Simulation summary

r2SCAN+rVV10 run on acetylacetone (enol) adsorbed on bare rutile TiO2(110), coverage 0.87 per nm², reacted: split into C5H7O2 (on Ti) and H (on O), 1 O-H bond opened (remark: depends on the slab's thickness; other products may be lower) finished: reaction energy for chemisorption from the gas, with reaction at the surface (negative = exothermic) = -2.30 eV
CCSD(T)//ωB97X-D3(BJ) run on gaseous TeS, name: tellurium monosulfide (remark: not checked against measurements) finished: VIE = 8.50 eV, ionization energy (adiabatic) = 8.57 eV, vertical electron affinity = 1.82 eV, vertical detachment energy of the anion = 2.01 eV